Computed values

compound  space group  method  remark  result
GaAl3SbAs3  Amm2  DFT-r2SCAN  -  mass per unit volume 4.216 g/cm^3; average nearest-neighbor distance 2.487 Å; lattice parameter a 4.106 Å; lattice constant b 8.216 Å; c-axis lattice parameter 11.61 Å; average distance between As and its 4 nearest neighbours 2.488 Å
Zr4C3N  Pm-3m, cubic  DFT-PBE  -  mass per unit volume 6.724 g/cm^3; average nearest-neighbor distance 2.340 Å; lattice parameter a 4.679 Å; average distance between N and its 6 nearest neighbours 2.340 Å; average distance between C and its 6 nearest neighbours 2.340 Å
Co2CuAu3In6  P2/m, monoclinic  DFT-PBE  -  mass per unit volume 9.700 g/cm^3; average nearest-neighbor distance 2.763 Å; lattice parameter a 5.518 Å; lattice constant b 9.287 Å; c-axis lattice parameter 5.606 Å; lattice angle β of the conventional cell 119.5 deg
MnCdV2O7  C2, monoclinic  DFT (LDA)  not the ground state  mass per unit volume 4.695 g/cm^3; average nearest-neighbor distance 1.781 Å; lattice parameter a 6.491 Å; lattice constant b 8.603 Å; c-axis lattice parameter 4.929 Å; lattice angle β of the conventional cell 101.5 deg
TiZr2SiO8  C2/m, monoclinic  DFT-PBE  -  mass per unit volume 4.784 g/cm^3; average nearest-neighbor distance 1.902 Å; lattice parameter a 9.297 Å; lattice constant b 6.154 Å; c-axis lattice parameter 4.688 Å; lattice angle β of the conventional cell 90.76 deg
ordered Ba0.75Sr0.25S  Pm-3m, cubic  DFT-PBE  -  mass per unit volume 4.048 g/cm^3; average nearest-neighbor distance 3.181 Å; lattice parameter a 6.362 Å; average distance between Sr and its 6 nearest neighbours 3.181 Å; average distance between Ba and its 6 nearest neighbours 3.181 Å
Hf5SiN8  R-3m, rhombohedral  DFT-PBEsol  -  mass per unit volume 10.04 g/cm^3; average nearest-neighbor distance 2.028 Å; lattice parameter a 6.311 Å; c-axis lattice parameter 14.86 Å; average distance between Hf and its 4 nearest neighbours 2.118 Å
Nb2VSnO8  Imm2, orthorhombic  DFT-r2SCAN  -  mass per unit volume 5.736 g/cm^3; average nearest-neighbor distance 1.991 Å; lattice parameter a 6.703 Å; lattice constant b 6.710 Å; c-axis lattice parameter 6.224 Å; average distance between Sn and its 6 nearest neighbours 2.072 Å
Zn2TiSnO6  R3  DFT-PBEsol  -  mass per unit volume 6.010 g/cm^3; average nearest-neighbor distance 1.959 Å; lattice parameter a 5.196 Å; c-axis lattice parameter 13.94 Å; average distance between Zn and its 6 nearest neighbours 2.141 Å
Sn2Ge4TeSe5  P1, triclinic  DFT-PBEsol  -  mass per unit volume 5.996 g/cm^3; average nearest-neighbor distance 2.706 Å; lattice parameter a 7.067 Å; lattice constant b 7.072 Å; c-axis lattice parameter 7.109 Å; average distance between Te and its 6 nearest neighbours 2.987 Å
Sn2SeS  P4/mmm  DFT-PBEsol  -  mass per unit volume 5.799 g/cm^3; average nearest-neighbor distance 2.922 Å; average distance between Se and its 6 nearest neighbours 2.922 Å; average distance between S and its 6 nearest neighbours 2.922 Å
MgAl2TiN4  P-6m2, hexagonal  DFT-PBEsol  -  mass per unit volume 3.496 g/cm^3; average nearest-neighbor distance 1.932 Å; lattice parameter a 3.330 Å; c-axis lattice parameter 9.007 Å; average distance between Al and its 4 nearest neighbours 1.955 Å
Y4NiPt3Sb4  P-43m, cubic  DFT-PBE  -  mass per unit volume 8.740 g/cm^3; average nearest-neighbor distance 2.810 Å; lattice parameter a 6.561 Å; average distance between Ni and its 8 nearest neighbours 2.795 Å; average distance between Pt and its 8 nearest neighbours 2.857 Å
In5GaAl4P4As6  Pm  DFT-PBEsol  -  mass per unit volume 4.522 g/cm^3; average nearest-neighbor distance 2.451 Å; lattice parameter a 7.089 Å; lattice constant b 4.105 Å; c-axis lattice parameter 16.88 Å; lattice angle β of the conventional cell 97.99 deg
zinc-blende Si0.5Ge0.5  -  DFT-PBEsol  -  mass per unit volume 3.897 g/cm^3; average nearest-neighbor distance 2.407 Å; average distance between Si and its 4 nearest neighbours 2.407 Å; average distance between Ge and its 4 nearest neighbours 2.407 Å
Na4Li2ZnGa2  Cm, monoclinic  DFT-PBEsol  -  mass per unit volume 2.460 g/cm^3; average nearest-neighbor distance 2.779 Å; lattice parameter a 8.805 Å; lattice constant b 5.152 Å; c-axis lattice parameter 9.760 Å; lattice angle β of the conventional cell 108.7 deg
Ta4Nb2N3  C2/m, monoclinic  DFT-PBE  -  mass per unit volume 13.00 g/cm^3; average nearest-neighbor distance 2.158 Å; lattice parameter a 5.299 Å; lattice constant b 9.230 Å; c-axis lattice parameter 4.970 Å; lattice angle β of the conventional cell 90.00 deg
Co4PdPtNi8  P2/m, monoclinic  DFT-PBE  -  mass per unit volume 10.17 g/cm^3; average nearest-neighbor distance 2.481 Å; lattice parameter a 4.442 Å; lattice constant b 2.567 Å; c-axis lattice parameter 14.50 Å; lattice angle β of the conventional cell 95.85 deg
Rb2SnBrCl5  I4mm, tetragonal  DFT-PBEsol  -  mass per unit volume 3.426 g/cm^3; average nearest-neighbor distance 2.721 Å; lattice parameter a 7.214 Å; c-axis lattice parameter 10.19 Å; average distance from Br to the nearest atom 2.599 Å; average distance from Cl to the nearest atom 2.448 Å
CsRbGa2S4  C2, monoclinic  DFT-r2SCAN  -  mass per unit volume 3.333 g/cm^3; average nearest-neighbor distance 2.616 Å; average distance between Cs and its 8 nearest neighbours 3.664 Å; average distance between Rb and its 8 nearest neighbours 3.661 Å
GeC2N4  Pn-3m  DFT-PBE  -  mass per unit volume 1.543 g/cm^3; average nearest-neighbor distance 1.290 Å; lattice parameter a 6.901 Å; average distance between Ge and its 4 nearest neighbours 1.779 Å
Th2SiGeO8  I-4m2, tetragonal  DFT-r2SCAN  -  mass per unit volume 6.875 g/cm^3; average nearest-neighbor distance 1.809 Å; lattice parameter a 7.210 Å; c-axis lattice parameter 6.437 Å; average distance between Si and its 4 nearest neighbours 1.644 Å; average distance between Ge and its 4 nearest neighbours 1.749 Å
In2Al3GaSb2As4  C2, monoclinic  DFT-r2SCAN  -  mass per unit volume 4.786 g/cm^3; average nearest-neighbor distance 2.544 Å; lattice parameter a 5.971 Å; lattice constant b 17.97 Å; c-axis lattice parameter 5.971 Å; lattice angle β of the conventional cell 90.43 deg
ordered Al0.5In0.5  P4/mmm, tetragonal  DFT-PBEsol  -  mass per unit volume 5.604 g/cm^3; average nearest-neighbor distance 3.020 Å; average distance between Al and its 12 nearest neighbours 3.101 Å; average distance between In and its 12 nearest neighbours 3.101 Å